{"compound": "the gas-phase dissociative ionization e⁻ + InCl(OMe) → In(OMe)⁺ + Cl + 2 e⁻", "method": "CCSD(T)//ωB97X-D3(BJ)", "remark": "not checked against measurements", "thermochemical threshold energy at 0 K [eV]": 10.30}
{"compound": "gas-phase dissociative electron attachment e⁻ + ZnMe(hmds) → ZnMe⁻ + hmds", "system": "hmds: bis(trimethylsilyl)amido", "method": "B2GP-PLYP-D3(BJ)//ωB97X-D3(BJ)", "remark": "not checked against measurements", "thermochemical threshold energy at 0 K [eV]": 3.41}
{"compound": "the gas-phase dissociative electron attachment e⁻ + SiH2(NCO) → SiH2 + NCO⁻", "method": "r2SCAN-D4//ωB97X-D3(BJ)", "remark": "not checked against measurements", "thermochemical threshold energy at 0 K [eV]": 0.90}
{"compound": "the gas-phase ion-pair formation e⁻ + Cu(NH2)(acac) → Cu(NH2)⁺ + acac⁻ + e⁻", "system": "acac: acetylacetonato", "method": "r2SCAN-D4//ωB97X-D3(BJ)", "remark": "not checked against measurements", "thermochemical threshold energy at 0 K [eV]": 8.85}
{"compound": "gas-phase dissociative electron attachment e⁻ + Zr(vinyl)(OMe)3 → Zr(vinyl)(OMe)2⁻ (rearranged) + OCH3", "method": "r2SCAN-D4//ωB97X-D3(BJ)", "remark": "not checked against measurements; a ground state's spin is unsure", "thermochemical threshold energy at 0 K [eV]": 4.62}
{"compound": "electron-induced dipolar dissociation (DD) of an isolated Mo(C2H4) molecule into [C2H4]⁺ and Mo⁻", "method": "r2SCAN-D4//ωB97X-D3(BJ)", "remark": "not checked against measurements", "thermochemical threshold energy at 0 K [eV]": 10.73}
{"compound": "gas-phase dissociative electron attachment e⁻ + C2F5CH=CH2 → C2F5⁻ + C2H3", "system": "parent molecule: 3,3,4,4,4-pentafluoro-1-butene", "method": "r2SCAN-D4//ωB97X-D3(BJ)", "remark": "not checked against measurements", "thermochemical threshold energy at 0 K [eV]": 2.53}
{"compound": "gas-phase dissociative electron attachment e⁻ + GeMeF2 → GeF2 + CH3⁻", "method": "r2SCAN-D4//ωB97X-D3(BJ)", "remark": "not checked against measurements", "thermochemical threshold energy at 0 K [eV]": 1.15}
{"compound": "the gas-phase ion-pair formation e⁻ + CuHF → CuH⁺ + F⁻ + e⁻", "method": "ωB97M-V//ωB97X-D3(BJ)", "remark": "not checked against measurements", "thermochemical threshold energy at 0 K [eV]": 9.39}
{"compound": "gas-phase DEA channel SiF3(OSiH3) + e⁻ → SiF3⁻ + SiH3O", "method": "ωB97M-V//ωB97X-D3(BJ)", "remark": "not checked against measurements", "thermochemical threshold energy at 0 K [eV]": 3.64}
{"compound": "the gas-phase dissociative ionization e⁻ + W(C6H6)(CO)2 → W(CO)2⁺ + C6H6 + 2 e⁻", "method": "ωB97M-V//ωB97X-D3(BJ)", "remark": "not checked against measurements; a ground state's spin is unsure", "thermochemical threshold energy at 0 K [eV]": 10.64}
{"compound": "electron-impact ion-pair formation from gas-phase TiF2Cl giving TiF2⁺ and Cl⁻", "method": "PBE0-D3(BJ)//ωB97X-D3(BJ)", "remark": "not checked against measurements", "thermochemical threshold energy at 0 K [eV]": 9.13}
{"compound": "dissociative electron attachment to gas-phase CF3COF yielding F⁻ and CF2CFO", "system": "parent molecule: trifluoroacetyl fluoride", "method": "PBE0-D3(BJ)//ωB97X-D3(BJ)", "remark": "not checked against measurements", "thermochemical threshold energy at 0 K [eV]": 1.49}
{"compound": "the gas-phase ion-pair formation e⁻ + NiOCl → NiO⁺ + Cl⁻ + e⁻", "method": "ωB97M-V//ωB97X-D3(BJ)", "remark": "not checked against measurements", "thermochemical threshold energy at 0 K [eV]": 9.08}
{"compound": "the gas-phase ion-pair formation e⁻ + As(NMe2)3 → As(NMe2)2⁺ + NMe2⁻ + e⁻", "method": "r2SCAN-D4//ωB97X-D3(BJ)", "remark": "not checked against measurements", "thermochemical threshold energy at 0 K [eV]": 7.56}
{"compound": "electron-impact ion-pair formation from gas-phase TaO2I giving TaO2⁺ and I⁻", "method": "CCSD(T)//ωB97X-D3(BJ)", "remark": "not checked against measurements", "thermochemical threshold energy at 0 K [eV]": 8.76}
{"compound": "the gas-phase dissociative ionization e⁻ + SiMe2(iBu) → SiMe(iBu)⁺ + CH3 + 2 e⁻", "method": "CCSD(T)//ωB97X-D3(BJ)", "remark": "not checked against measurements", "thermochemical threshold energy at 0 K [eV]": 10.16}
{"compound": "the gas-phase ion-pair formation e⁻ + MoOClI → MoOCl⁺ + I⁻ + e⁻", "method": "r2SCAN-D4//ωB97X-D3(BJ)", "remark": "not checked against measurements", "thermochemical threshold energy at 0 K [eV]": 8.49}
{"compound": "gas-phase dissociative electron attachment e⁻ + nBuNH2 → NH2CH2CH2 + C2H5⁻", "system": "parent molecule: butylamine", "method": "CCSD(T)//ωB97X-D3(BJ)", "remark": "not checked against measurements", "thermochemical threshold energy at 0 K [eV]": 3.97}
{"compound": "gas-phase electron-impact dissociative ionization HOCH2CH2OH + e⁻ → H⁺ + HOCHCH2OH + 2e⁻", "system": "parent molecule: ethylene glycol", "method": "CCSD(T)//ωB97X-D3(BJ)", "thermochemical threshold energy at 0 K [eV]": 17.62}
{"compound": "the gas-phase dissociative ionization e⁻ + Ta(NtBu)(NEtMe)2 → Ta(NtBu)(NEtMe)⁺ (rearranged) + NEtMe + 2 e⁻", "method": "r2SCAN-D4//ωB97X-D3(BJ)", "remark": "not checked against measurements", "thermochemical threshold energy at 0 K [eV]": 9.46}
{"compound": "gas-phase ion-pair formation e⁻ + RuCpCl(CO)2 → RuCpCl(CO)⁻ + CO⁺ + e⁻", "method": "r2SCAN-D4//ωB97X-D3(BJ)", "remark": "not checked against measurements", "thermochemical threshold energy at 0 K [eV]": 13.78}
{"compound": "the gas-phase dissociative electron attachment e⁻ + InF2 → InF + F⁻", "method": "PBE0-D3(BJ)//ωB97X-D3(BJ)", "remark": "not checked against measurements", "thermochemical threshold energy at 0 K [eV]": -0.69}
{"compound": "gas-phase dissociative electron attachment e⁻ + SnHMe → SnH + CH3⁻", "method": "ωB97M-V//ωB97X-D3(BJ)", "remark": "not checked against measurements", "thermochemical threshold energy at 0 K [eV]": 2.25}